Computed values

compound & space group & system & theory & remark & electron affinity (EA) [eV] & observed \\
\hline
PbSe2(110) slab & Pa-3 & terminated by PbSe2 (out of Pb2Se2), with Se beneath, from the bulk band edges & r2SCAN+rVV10 & - & 3.66 & - \\
rosiaite-type SrSb2O6(10-11) slab & - & O-terminated, with O and Sb beneath, from the bulk band edges & r2SCAN & - & 4.19 & - \\
BiCuSe2(102) slab & Pnma & Se-terminated, with 2 Cu beneath, from the bulk band edges & HSE06 & - & 4.23 & - \\
Ca4GeSe5(100) slab & I4 & GeSe-terminated, with CaSe beneath, from the bulk band edges & r2SCAN+rVV10 & - & 2.84 & - \\
MgCdSi2As4(110) slab & I-4 & As-terminated, with MgSi beneath, from the bulk band edges & r2SCAN & - & 3.64 & - \\
DyMoB4(010) slab & Pbam & B-terminated, with B and Dy beneath, from the bulk band edges & r2SCAN & 4f levels left out & 4.13 & - \\
C2H5CdN3O5S(1-12) slab & P-1 & O-terminated, with HO beneath, from the bulk band edges & r2SCAN+rVV10 & - & 2.10 & - \\
MnSn4Te5(100) slab & I4 & Sn-terminated, with Te beneath, from the bulk band edges & r2SCAN+rVV10 & - & 4.04 & - \\
CaGa2O4(110) slab & Pna2_1 & terminated by a half layer of O, with 2 O and Ga beneath, from the bulk band edges & r2SCAN & - & 3.24 & - \\
SrV3O7(110) slab & Pnma & O-terminated, with V beneath, from the bulk band edges & HSE06 & - & 2.69 & - \\
cubic ZrOS(110) slab & - & S-terminated, with ZrOS beneath, from the bulk band edges & r2SCAN & - & 3.80 & - \\
AgCuIn2S4(110) slab & I-4 & CuInS2-terminated, with S beneath, from the bulk band edges & r2SCAN & - & 5.02 & - \\
SiS2 & P21/c & (100) surface, ending in S over S and Si, from the bulk band edges & r2SCAN+rVV10 & - & 3.39 & - \\
SbAs3Te6 & P21/m & (10-3) surface, ending in half a plane of Te over Te, Te and As, from the bulk band edges & HSE06 & - & 4.17 & - \\
BaSrSi & Pnma & (001) surface, ending in Ba over Si, from the bulk band edges & r2SCAN & - & 1.78 & - \\
Ba2LaFe3O9(10-11) slab & P-3m1 & FeO2-terminated, with LaO, FeO2 and BaO beneath, from the bulk band edges & r2SCAN & - & 4.41 & - \\
Cu2Ga2Te3S(11-1) slab & C2 & CuGaTeS-terminated, with GaTe beneath, from the bulk band edges & HSE06 & - & 3.89 & - \\
Sc2Se3(10-1) slab & C2/m & Sc2Se3-terminated, with Sc2Se3 beneath, from the bulk band edges & r2SCAN & - & 4.52 & - \\
Mg6MnS8(100) slab & Fm-3m & S-terminated, with Mg4S2 beneath, from the bulk band edges & r2SCAN & - & 4.68 & - \\
Rb2PuCl5(110) slab & Pnma & Cl-terminated, with Cl beneath, from the bulk band edges & r2SCAN+rVV10 & - & 4.62 & - \\
AgPb4O4Cl(101) slab & P4/n & Pb-terminated, with Pb beneath, from the bulk band edges & r2SCAN+rVV10 & - & 2.50 & - \\
Sb8Se3S9(01-1) slab & P-1 & terminated by 2 S, with Se beneath, from the bulk band edges & r2SCAN+rVV10 & - & 4.68 & - \\
ZnTe(10-12) slab & P6_422 & ZnTe-terminated, with ZnTe and ZnTe beneath, from the bulk band edges & r2SCAN+rVV10 & - & 4.27 & ZnTe (cubic, F-43m): electron affinity = 3.5 eV \\
KNaNdNbO5 & P4/nmm & (100) surface, ending in 2 O over KNaNdNbO, from the bulk band edges & r2SCAN & 4f levels left out & 0.46 & - \\